Aurivillius-phase SrBi₂Ta₂O₉ in Cmc2₁, Er on the Bi site (Er_Bi) by r²SCAN with HSE06 band edges (remark: the carriers may be the host's own; a charge may not be stable) → most positive stable charge state 4 e
In₂O₃ (amorphous), In atom (bonded to 5 O; 3.23 Å from the defect) at an O vacancy holding two H (charge +2; as one H on metal and a hydroxyl; the missing O was bonded to 3 In; nearest metals In at 2.2 Å, In at 2.3 Å, In at 2.4 Å, In at 3.2 Å and In at 3.2 Å) by DFT-r2SCAN (remark: not checked against measurements; a learned potential made the glass; without the cell's charged background, about 0.2 eV higher per unit of positive charge; with the core hole its sign may differ) → initial-state ΔBE(In 1s) vs. the In mean in the defect-free film 0.38 eV, defect-induced initial-state shift in the In 1s binding energy of the same atom 0.05 eV
clean (1̄11) face of ZrO₂ in the monoclinic phase, C atom (bonded to 3 H and N; C-N 1.43 Å; one of 7 alike) of intact adsorbed Sn(NMe2)4, surface concentration Γ = 0.75 nm⁻² by r²SCAN ΔSCF on r²SCAN+rVV10 geometries (remark: its lab check passed, but had no case like this) → BE(C 1s) relative to E_vac of the surface prior to adsorption (single-line experimental calibration) 290.09 eV
monoclinic HfO₂, La on the Hf site neighboring Cu at an interstitial site (La_Hf–Cuᵢ), charge -1, spin 1/2, about C1 symmetry, nucleus: Hf with 7 O at 2.08 to 2.25 Å and 1 Cu at 2.59 Å, 2.59 Å from the atom with the most spin by DD-PBE0 on HSE06 geometries (remark: hardly checked against measurements for such a metal; this charge is never the stable one; the orbital term is left out, and may be large; the isotropic part lacks core polarization) → ¹⁷⁷Hf Fermi contact hyperfine interaction 17.3 MHz, ¹⁷⁷Hf anisotropic hyperfine parameter b (A∥ = a + 2b) 6.47 MHz
dissociation of adsorbed CH₃CH₂OH into adsorbed CH₃CHOH and H on F-precovered Rh(111) (9.9 F atoms per nm²), simulation cell of 1.01 nm² in the surface plane by harmonic transition-state theory on RPBE//rev-vdW-DF2 (remark: includes a transfer of charge that depends on the cell, and is probably overstated) → log10(k_rev/s⁻¹) at 300 °C, per site at unit coverages -5.6
non-polar orthorhombic (Pbcn) Hf0.5Zr0.5O2 with Se on 6.25% of the anion sites, stress-free, one quasi-random Hf16Zr16O60Se4 cell by DFT-r2SCAN (remark: not checked against measurements) → energy difference from the polar Pca2_1 phase, E − E(Pca2_1) -35.8 meV per formula unit
amorphous GaZnO_x (Ga/Zn = 1/2), Zn atom (bonded to 4 O; 3.88 Å from the defect) at an O vacancy (charge 0; the missing O was bonded to 1 Ga and 2 Zn; nearest metals Ga at 1.5 Å, Zn at 1.5 Å, Zn at 2.1 Å, Ga at 3.2 Å and Zn at 3.4 Å) by LAK on r²SCAN geometries (remark: such values missed their lab check; a learned potential made the glass) → QCC C_Q for Zn-67 20.9 MHz
antipolar orthorhombic (Pbca) Hf0.5Zr0.5O2 with Mg on 6.25% of the cation sites and compensating vacancies on 3.12% of the O sites, clamped to the polar phase's (111) plane at -2% biaxial strain, in its own lowest orientation, one quasi-random Hf15Zr15Mg2O62 cell by r²SCAN+rVV10 (remark: not checked against measurements) → shortest cell edge in the pseudocubic setting 4.973 Å, b_pc (a_pc ≤ b_pc ≤ c_pc) 5.053 Å, longest edge of the pseudocubic cell 5.180 Å
theta-Al₂O₃, interstitial N (Nᵢ) diffusion, path: the lowest for long-range travel along one line, charge -1 by DFT-r2SCAN (remark: not checked against measurements) → minimum eigenvalue of ΔP_ij = P_ij(saddle) − ⟨P_ij(ground state)⟩, averaged over orientations, P being the elastic dipole tensor (positive for expansion) -6.5 eV, intermediate principal component of the activation elastic dipole, saddle point minus orientation-averaged ground state (positive if it expands the crystal) -2.3 eV, largest principal value of the saddle-point elastic dipole tensor relative to the orientationally averaged ground-state dipole tensor (positive for lattice expansion) 4.9 eV
amorphous InZnO_x (In/Zn = 1/2), In atom (bonded to 6 O and 1 H; to 6 O without the defect; 2.19 Å from the defect) at interstitial H (charge -1; as H on metal; nearest metals Zn at 1.6 Å, In at 2.2 Å, Zn at 2.4 Å, In at 3.1 Å and Zn at 3.1 Å) by LAK on r²SCAN geometries (remark: such values missed their lab check, which had only other elements; a learned potential made the glass; usually not the lowest form at this charge) → ¹¹⁵In nuclear quadrupole coupling constant (C_Q) -117 MHz
Al₂O₃ on SiO₂ (both amorphous), interstitial O (charge -2; 0.4 Å into the amorphous SiO2 from the interface; nearest its centre are O at 0.0 Å, Si at 1.7 Å and Al at 1.9 Å) in a stack by PBEsol on HSE06 geometries (remark: atoms' shifts narrowly missed their lab check; one small model of the interface; includes a wider rearrangement of the stack; atoms move off their sites; a lower structure may be missing) → initial-state O 1s BE shift due to the defect for the atom with the 3rd highest of 3 distinct values 2.7 Å from its center -1.57 eV, defect-induced O 1s core-level binding energy shift (initial-state approximation, single atom at 2.7 Å from the defect centre, 2nd highest in value of 3 groups there) -1.35 eV, initial-state contribution to the defect-induced O 1s binding-energy shift ΔE_B of an individual atom 2.7 Å from the defect center (algebraically largest of 3 distinct shifts at that distance) -0.97 eV, initial-state shift in the 1s binding energy of one oxygen atom caused by the defect centered 2.8 Å away -0.75 eV, initial-state shift in the 1s binding energy of one oxygen atom caused by the defect centered 3.0 Å away -1.19 eV, initial-state shift in the 2p binding energy of one silicon atom caused by the defect centered 3.3 Å away -1.22 eV
AlN, Mg on the Al site neighboring Zr on the Al site (Mg_Al–Zr_Al), charge +1, spin 1/2, about Cs symmetry, nucleus: Al with 4 N at 1.89 to 1.90 Å, 2.85 Å from the atom with the most spin by r²SCAN on HSE06 geometries → quadrupole coupling constant C_Q(²⁷Al) 1.37 MHz, integrated spin magnetization in the atom's Voronoi volume -0.004 electrons